Computed values

[DFT-PBEsol] PdAuBi6 [R-3], V_Au^× center, pure-element reservoirs, 32-atom supercell: defect formation energy = 0.82 eV
[DFT-PBEsol] Co3Al2Si(110) surface [P4/mmm], film 3.9 angstroms in thickness: net magnetic moment μ = 0.12 μB/atom
[DFT-r2SCAN] CsB3H3 [Fm-3m], V_B^× center, pure-element reservoirs, 28-atom supercell: defect formation energy = 3.18 eV
[DFT-HSE06] Fe2GeO5 [Cmcm]: maximum spin magnetic moment on a single atom = 4.111 μ_B
[r²SCAN+rVV10] Ta2Mo2Se5Te3 [P3m1]: average DOS within approximately ±0.4 eV of the Fermi level = 0.277 states/eV per atom, near-E_F spin polarization = -4.23 %, maximum spin magnetic moment on a single atom = 0.430 μ_B
[DFT-HSE06] antiperovskite Sr3SnO, As_Sn center, site fraction 1/7: calculated widest DOS gap near the Fermi level E_F = 0.263 eV, calculated energy gap between occupied and unoccupied states = 0.000 eV
[r²SCAN+rVV10] CrPd2O6 [C2/m], two-dimensional crystal, 2 layers thick: net magnetic moment μ = 0.22 μB/atom
[DFT-HSE06] beta-WSi2, Co_Si center, site fraction 1/18: calculated energy gap between occupied and unoccupied states = 0.000 eV